Simulation summary

formula  symmetry  case  method  remark  result
tetragonal Pt₂Ag₃  I4/mmm  -  PBEsol  -  density of states within about 0.2 eV of the Fermi level 0.499 states/eV per atom; shear modulus (Hill average) 49.00 GPa; Young's modulus (Hill average) 134.5 GPa; elastic constant C11 283.8 GPa; elastic constant C12 105.2 GPa; elastic constant C13 148.5 GPa
orthorhombic ordered Ti₁.₅Hf₁.₅V  Immm  -  mBEEF  -  density of states within about 0.2 eV of the Fermi level 1.838 states/eV per atom
Pb2ZnHgTe4  P2/m  at 3 GPa  HSE06  -  density of states within about 0.2 eV of the Fermi level 0.152 states/eV per atom
tetragonal NbMnPd₆  P4/mmm  under 10 GPa pressure  r2SCAN  -  density of states within about 0.2 eV of the Fermi level 0.297 states/eV per atom; spin polarisation near the Fermi level 19.44 %; shear modulus (Hill average) 99.75 GPa; Young's modulus (Hill average) 262.2 GPa; elastic constant C11 326.4 GPa; elastic constant C12 191.8 GPa
orthorhombic Ti₅Cd₃  Cmmm  keeping the Ti₅In₃ lattice  r2SCAN  doubtful: the average over energy may be far from the value at the Fermi level itself, and can even change the other way  density of states within about 0.2 eV of the Fermi level 1.087 states/eV per atom
ZrSe  P-62m  -  LDA  -  density of states within about 0.2 eV of the Fermi level 0.370 states/eV per atom
CoPt5  P4/mmm  -  OFR2  -  density of states within about 0.2 eV of the Fermi level 1.434 states/eV per atom; spin polarisation near the Fermi level -8.29 %; largest spin moment on one atom 2.014 μB
orthorhombic dicalcium cuprate (Ca₂CuO₃)  Immm  under 10 GPa pressure  PBEsol  -  density of states within about 0.2 eV of the Fermi level 0.112 states/eV per atom